Crystal; Space group; System; Theory; Ionization energy [eV]
Ga2NP; P3m1; (11-20) surface, 5.3 Å film; PBEsol; 5.42